Within DFT-r2SCAN, a Ga atom (bonded to 5 O; 2.89 Å from the defect) at an O vacancy with one H 2.9 Å away (charge -1; as H on metal; the missing O was bonded to 3 Ga; the metals nearest to the vacant site are Ga at 1.6 Å, Ga at 1.6 Å, Ga at 2.1 Å, Ga at 3.4 Å and Ga at 3.4 Å) in amorphous Ga-Zn oxide (Ga:Zn = 5:1) (remark: not checked against measurements; a learned potential made the glass; metals trap two of the electrons; without the cell's charged background, about 0.2 eV higher per unit of positive charge; with the core hole its sign may differ) is found to have an initial-state chemical shift of the Ga 1s binding energy from its mean in the defect-free film of 0.07 eV and a Ga 1s BE shift (initial state only, same atom, defective minus pristine) of 0.04 eV.
Within DFT-r2SCAN, a Ga atom (bonded to 4 O; 3.56 Å from the defect) at interstitial H (charge -1; as a hydroxyl; nearest metals Ga at 2.4 Å, Ga at 2.5 Å, Ga at 2.7 Å, Ga at 2.8 Å and In at 3.2 Å) in In-Ga-O in the amorphous phase (In:Ga at. ratio 1:2) (remark: not checked against measurements; a learned potential made the glass; it may ionize in a larger cell; metals trap two of the electrons, and in HSE06 such forms are almost never as stable as charge +1; without the cell's charged background, about 0.2 eV higher per unit of positive charge; with the core hole its sign may differ) is found to have an initial-state chemical shift of the Ga 1s binding energy from its mean in the defect-free film of -0.21 eV and a Ga 1s BE shift (initial state only, same atom, defective minus pristine) of 0.07 eV.